Simulation summary

[PBEsol+D3(BJ)] ordered Ba0.25Sr0.75O (space group Cmmm): cell volume per atom = 17.4 A^3/atom
[HSE] magnesium lanthanum palladium germanide MgLaPd2Ge2 (space group P-3m1): density of states N(E) averaged over approximately EF ± 0.2 eV = 0.421 states/eV per atom